Computed values

formula; symmetry; case; method; remark; result
Sr2IrGa2; C2/m; (010) surface, 6.5 Å film; HSE06; doubtful: it includes the strain energy of another functional's geometry; surface energy 0.78 J/m²
triclinic AsMoP; #1; -; LDA; -; density of states within about 0.4 eV of the Fermi level 0.228 states/eV per atom
Zr12Fe6Al17Ni; C2; -; HSE06; not the ground state; "density of states within about 0.4 eV of the Fermi level 0.487 states/eV per atom; spin polarisation near the Fermi level 18.58 %; largest spin moment on one atom 3.051 μB"
MgRuRhSi; F-43m; (110) surface, 6.3 Å film; AM05; -; calculated band gap 0.00 eV
KPrTe2; R-3m; (11-20) surface, 4.6 Å film; PBEsol+U; doubtful: it includes the strain energy of another functional's geometry; surface energy 0.10 J/m²
tetragonal La2O2Sn3Y4; #139; neutral antisite Y on the Sn sublattice (8-fold site), 33-site supercell; r²SCAN; doubtful: the average over energy may be far from the value at the Fermi level itself, and can even change the other way; density of states within about 0.4 eV of the Fermi level 0.735 states/eV per atom
BaSr3Cu2Si4O14; Cm; -; MACE-MPA-0 (machine-learned potential); -; formation energy -2.72 eV per atom
monoclinic CoMnO4; #12; 2D form, thickness of 2 layers; PBEsol+DMFT; -; "largest lasting moment of a d shell in the paramagnet 2.911 μB; largest instantaneous moment of a d shell 3.133 μB"
tetragonal BaGa3In4; #123; neutral Ga vacancy defect (8-fold site), 32-site supercell; r²SCAN+D4+SOC; -; density of states within about 0.4 eV of the Fermi level 0.304 states/eV per atom
monoclinic Ge4Ta3Zr2; #14; (010) facet, t_film = 6.9 Å; r²SCAN; -; work function 3.65 eV
orthorhombic GaInSnTe3; #42; -; r²SCAN+SOC; -; density of states within about 0.4 eV of the Fermi level 0.406 states/eV per atom
tetragonal Cu4Pt3; #139; (100) facet, t_film = 6.8 Å; PBEsol; -; surface energy 2.05 J/m²
orthorhombic MoPt3; #47; Ni at the Pt position (next to 4 Mo and 8 Pt), doped with 4.17% nickel; HSE03; doubtful: the cells may differ in a second way, such as a distortion that only some of them made, so their differences needn't come from the stated change; density of states within about 0.4 eV of the Fermi level 0.607 states/eV per atom
trigonal GePt2; #157; Nb at the Pt position (11-fold site), sublattice concentration 1/18; MACE-MPA-0 (machine-learned potential); -; substitution energy -0.30 eV
monoclinic Br6CdV2; #12; -; HSE12; not the ground state; mean electron effective mass 0.42 electron masses
tetragonal Ga6Pu; #125; La at the Pu position, sublattice concentration 1/4; PBEsol; not the ground state; "density of states within about 0.4 eV of the Fermi level 0.957 states/eV per atom; spin polarisation near the Fermi level 70.82 %; net spin moment of the cell 16.15 μB; largest spin moment on one atom 5.012 μB"